{"formula": "bare Co(0001)", "case": "surface Co atom (bonded to H and 9 Co, and to C of the adsorbate; level with the adsorbate-free surface's top heavy atom; one of 2 alike) beside intact adsorbed (benzene)(1,3-cyclohexadiene)ruthenium, coverage 1.19 per nm²", "xc": "r²SCAN on r²SCAN+rVV10 geometries", "remark": "partly dissociated, with a bond stretched by over 18%", "Co Bader charge (ground state) [e]": 0.07, "Bader charge of Co with the core hole (hole charge included) [e]": -0.04, "spin magnetic moment localised on the cobalt site in the ground state (GS) [Bohr magnetons]": 1.72, "Co local magnetic moment (spin part, with core hole) [Bohr magnetons]": 0.45}